Compound, Space group, Case, Theory, Remark, Result, experimental value
TiSn2TaS8, P2/m, "atomically thin sheet, 2 layers", r2SCAN+D3(BJ)-ATM, doubtful, work function Φ 5.81 eV, -
Rb2NaP, P63/mmc, "(10-10) surface, 4.6 Å film", DFT-PBEsol, -, VBM depth below vacuum 1.80 eV, -
SrSnO2, Pmmn, -, DFT (LDA), doubtful, CBM effective mass 0.77 m_e, -
SrSc2Te4, P21/m, "neutral Te-site vacancy (next to 4 Sc), 28-atom cell, from the pure elements", DFT-r2SCAN, -, formation energy E_f 3.66 eV, -
RbScTl2Cl6, R3, "Ni incorporated on the Tl sublattice (site 1 of 2), 1 in 6", SOGGA11-X, doubtful, calculated largest spacing between adjacent energy levels near the Fermi level 5.149 eV, -
W3MoSe7Te, Pm, "Cl incorporated on the Se sublattice (site 5 of 7), 1 in 28", rVV10, -, substitutional energy 0.83 eV, -
Hf3PtSe8, C2/m, "atomically thin sheet, 2 layers", DFT (LDA), -, VBM depth below vacuum 5.50 eV, -
Na2Ga2GeS6, Fdd2, "neutral Na self-interstitial, 44-atom cell", B3PW91, -, calculated largest spacing between adjacent energy levels near the Fermi level 2.451 eV; calculated electronic gap between occupied and empty levels 1.392 eV; net μ_spin per cell 1 Bohr magnetons; largest local spin magnetic moment μ_spin 0.196 Bohr magnetons, "undoped Na2Ga2GeS6 (orthorhombic, Fdd2): band gap = 3.29 eV"
PdAg2F5, P-1, "neutral F vacancy (site 3 of 3), 32-atom cell", r2SCAN+D3(BJ)-ATM, -, net μ_spin per cell 3 Bohr magnetons; largest local spin magnetic moment μ_spin 0.678 Bohr magnetons, -
Y3PtGa3Sn2, P-62m, -, MACE-MPA-0 (machine-learned potential), without LO-TO splitting, maximum zone-center phonon frequency (no LO-TO splitting) 174 1/cm, -
SnGe2Si3C2, Cm, -, TM, doubtful: it includes the strain energy of another functional's geometry, formation energy from the elements 0.46 eV atom⁻¹, -
NaBeP, P4/nmm, "(100) surface, 7.5 Å film", WC, -, VBM depth below vacuum 3.62 eV, -
MgRhZn, I4mm, "Li substituting for Mg, 1 in 9", DFT-PBEsol, doubtful, substitutional energy 0.35 eV, -
ScFe4Si2(001) surface, P42/mnm, 7.4 Å film, DFT-HSE06, -, density of states N(E) averaged over approximately EF ± 0.2 eV 0.367 states/eV per atom; DOS spin polarization near EF -27.04 %; largest local spin magnetic moment μ_spin 3.030 Bohr magnetons, -
Co2ZrGe2, I4/mmm, -, HISS+SOC, -, density of states N(E) averaged over approximately EF ± 0.2 eV 0.315 states/eV per atom, -
SrPdSb, I41md, "La substituting for Sr, 1 in 10", r2SCAN+D3(BJ), -, density of states N(E) averaged over approximately EF ± 0.4 eV 0.405 states/eV per atom, -